Compound; System; Method; Remark; Transition-state energy relative to that on the clean surface, both referenced to the gas phase [eV]
CH3CH2OH* → CH3CHOH* + H* on Ru(0001) precovered with 1.3 cod nm⁻²; 1.59 nm² cell, cod: 1,5-cyclooctadiene; r²SCAN+rVV10//rev-vdW-DF2; "the same calculation in rev-vdW-DF2 missed its lab check on clean surfaces' barriers; it binds differently on the clean surface; the clean surface's cell may differ in width"; 0.35